Computed values

InGaZnO4 in a low-density amorphous state at 4.75 g/cm³, In atom (bonded to 6 O at 2.13 to 2.43 Å), defect-free, quenched sample 3 | LAK on r²SCAN geometries (remark: such values missed their lab check, which had only other elements; a learned potential made the glass; the sign means little, as η is near 1) | QCC C_Q for In-115 97 MHz
a-In–Ga–Zn–O with cation ratio In:Ga:Zn = 2:1:3, In atom (bonded to 6 O; 3.78 Å from the defect) at interstitial H (charge -1; as a hydroxyl; nearest metals In at 2.5 Å, Zn at 2.7 Å, In at 2.8 Å, In at 2.8 Å and In at 3.1 Å) | r2SCAN (remark: such values missed their lab check, which had only other elements; a learned potential made the glass; it may ionize in a larger cell; metals trap two of the electrons, and in HSE06 such forms are almost never as stable as charge +1; includes a lasting rearrangement of the glass) | QCC C_Q for In-115 -175 MHz | asymmetry ηQ of the quadrupole coupling tensor 0.80
a-In–Ga–Zn–O with cation ratio In:Ga:Zn = 5:1:3, In atom (with a share of the trapped electrons; neighbours O at 2.06, 2.13 and 2.20 Å; nearest metal Zn at 2.56 Å; 2.83 Å from the defect) at interstitial H (charge -1; as a hydroxyl; nearest metals Zn at 2.7 Å, In at 2.8 Å, In at 2.8 Å, In at 2.8 Å and Zn at 2.9 Å) | LAK on r²SCAN geometries (remark: such values missed their lab check, which had only other elements; a learned potential made the glass; it may ionize in a larger cell; metals trap two of the electrons, and in HSE06 such forms are almost never as stable as charge +1; includes a lasting rearrangement of the glass) | QCC C_Q for In-115 -433 MHz | asymmetry ηQ of the quadrupole coupling tensor 0.51
amorphous In2O3, In atom (bonded to 5 O and 1 H; to 6 O without the defect; 1.86 Å from the defect) at interstitial H (charge -1; as H on metal; nearest metals In at 1.8 Å, In at 1.9 Å, In at 3.2 Å, In at 3.3 Å and In at 3.4 Å) | HSE06 on r²SCAN geometries (remark: such values missed their lab check, which had only other elements; a learned potential made the glass; usually not the lowest form at this charge; includes a lasting rearrangement of the glass) | QCC C_Q for In-115 234 MHz